Computed values

Compound	Space group	Functional	Result	experiment
CrSI	Pmmn	DFT-HSE06	calculated least direct gap 1.52 eV	-
Re4OsPd3	P-6m2	DFT-r2SCAN	energy of formation -0.03 eV/atom	-
PdIr₄Mn₅	P4/mmm	DFT-PBE	density 14.02 g/cm³; energy above competing phases 15 meV/atom; cohesive energy 5.56 eV/atom; states at Fermi level 0.49 per eV per atom	-
BaB₂O₄	Imma	DFT-r2SCAN	density 4.51 g/cm³; energy above competing phases 66 meV/atom; cohesive energy 6.52 eV/atom	BaB2O4 (β, R3c): density = 3.85 g/cm³ (298 K)
BiAuO2	C2/c	DFT-r2SCAN	volume 19.2 Å³/atom	-
BaSeO4	Pnma	DFT-r2SCAN	calculated band gap 4.88 eV	-
C₄H₂S₄	P1	DFT-HSE06	calculated band gap 1.19 eV	-
SnLi₅	P6/mmm	DFT-PBE	net moment 0.00 μB/atom	-
BiKF₄	I4₁/amd	DD-r2SCANH with spin-orbit coupling	calculated band gap 7.18 eV	-
NiO₄H₄	Aea2	r2SCAN+U+rVV10	density 3.58 g/cm³; energy above competing phases 136 meV/atom	-
HoPt2Ge	Pnma	DFT-PBE	shear modulus 48.2 GPa; Young's modulus 130 GPa	-
Sn₃Pt₂Y₃	Cmcm	DFT-r2SCAN	calculated band gap 0.00 eV	-